First-principles data

We ran revPBE on the (010) surface of MnP-type PtGe (Pnma) (9.2 Å film) and found that its D(E) averaged from about 0.2 eV below to about 0.2 eV above EF is 0.453 states/eV per atom.
We ran PBE on a neutral F interstitial defect (F_i) in SnZrBa2O6 (#123) (30-atom cell) and found that its total spin magnetic moment of the cell is 1 μ_B and its maximum spin magnetic moment on a single atom is 0.327 μ_B.
We ran PBEsol on the (100) face of InSb (#44) (8.4 Å film) and found that its WF is 4.45 eV. Measurements on InSb (F-43m) find a work function of 4.62 eV.
When Sn3C5 (P-43m) is calculated with r2SCAN, the D(E) averaged from about 0.4 eV below to about 0.4 eV above EF is 0.146 states/eV per atom.